Relaxed structures from a DFT study of the reaction SiH2I2* → SiHI2* + H* on Si-terminated MnP-type RhSi(011) (axes b < a < c) precovered with 10.1 F per nm²

They can include metastable forms and reference structures, such as a clean host or a free molecule. Learned potentials proposed many of the starting structures, and made any amorphous part.

A slab (F16Rh48Si48), relaxed in rev-vdW-DF2 with the first 48 atoms held:
112
Lattice="13.2151 0 0 -5.5688 11.9845 0 0 0 25" pbc="T T F"
Si 12.645 1.027 6
Si 5.431 1.414 6
Si 7.949 4.023 6
Si 0.735 4.41 6
Si 3.253 7.019 6
Si 9.255 7.406 6
Si -1.443 10.016 6
Si 4.559 10.403 6
Rh 10.353 0.718 6.726
Rh 1.421 2.201 6.726
Rh 5.657 3.714 6.726
Rh 9.94 5.197 6.726
Rh 0.961 6.71 6.726
Rh 5.244 8.194 6.726
Rh -3.735 9.707 6.726
Rh 0.548 11.19 6.726
Rh 3.475 0.243 6.992
Rh 7.711 1.756 6.992
Rh -1.221 3.239 6.992
Rh 3.015 4.752 6.992
Rh 7.298 6.235 6.992
Rh -1.681 7.748 6.992
Rh 2.602 9.231 6.992
Rh 6.838 10.744 6.992
Si 3.701 2.543 7.718
Si 9.702 2.93 7.718
Si -0.995 5.539 7.718
Si 5.006 5.926 7.718
Si 7.524 8.535 7.718
Si 0.31 8.922 7.718
Si 2.828 11.531 7.718
Si -4.386 11.918 7.718
Si 0.161 2.173 8.795
Si 6.162 2.559 8.795
Si 8.68 5.169 8.795
Si 1.466 5.556 8.795
Si 3.984 8.165 8.795
Si -3.23 8.552 8.795
Si -0.712 11.161 8.795
Si 5.289 11.548 8.795
Rh 6.848 0.35 9.521
Rh 11.084 1.863 9.521
Rh 2.152 3.346 9.521
Rh 6.388 4.859 9.521
Rh -2.544 6.343 9.521
Rh 1.692 7.856 9.521
Rh 5.975 9.339 9.521
Rh -3.004 10.852 9.521
Rh 8.054 7.391 9.729
Rh -0.95 8.917 9.711
Rh 3.346 10.36 9.74
Rh 7.58 11.929 9.75
Rh 4.201 1.358 9.804
Rh 8.453 2.927 9.758
Rh -0.449 4.426 9.797
Rh 3.734 5.888 9.755
Si 8.28 9.714 10.432
Si 9.119 0.684 10.457
Si 1.948 1.097 10.522
Si 10.473 4.106 10.519
Si -0.236 6.755 10.537
Si 5.749 7.071 10.469
Si 1.039 10.088 10.464
Si 4.433 3.703 10.564
Si 11.643 0.706 11.634
Si 6.925 3.701 11.565
Si 9.394 6.381 11.63
Si 2.305 6.704 11.6
Si 5.376 0.491 11.727
Si 0.914 3.421 11.658
Si 4.701 9.352 11.689
Rh 2.4 9.017 12.118
Rh 6.802 10.434 12.148
Rh -2.494 11.341 12.08
Rh 7.633 1.428 12.203
Rh 11.747 2.986 12.17
Rh 7.123 6.093 12.179
Rh 2.916 4.418 12.261
Rh -1.824 7.277 12.295
Rh 0.632 1.05 12.397
Rh 9.092 4.091 12.399
Rh 4.583 7.147 12.428
Rh 8.94 8.711 12.409
Rh 4.155 11.627 12.433
Rh 0.424 5.699 12.532
Rh 5.09 2.798 12.586
Rh 0.075 10.34 12.557
Si 9.831 1.924 13.105
Si 6.67 8.224 13.274
Si -2.056 9.342 13.287
Si -4.459 10.91 13.417
Si 6.06 4.724 13.825
Si 1.538 11.772 13.814
F 1.454 2.122 14.34
Si 2.703 3.22 14.262
Si -2.044 6.063 14.278
Si 1.312 6.911 14.346
F 0.97 8.52 14.29
F -1.098 4.731 14.454
F 9.717 5.323 14.471
F 2.912 7.005 14.577
F 2.713 10.922 14.575
F 3.913 2.182 14.655
F 7.105 4.018 14.838
F 5.012 5.366 14.865
F 6.567 8.346 14.874
F -1.916 9.513 14.88
F -4.387 11.032 15.011
F 6.284 0.36 15.067
F 2.457 4.064 15.59
F -1.917 6.848 15.654
F 0.764 6.433 15.756
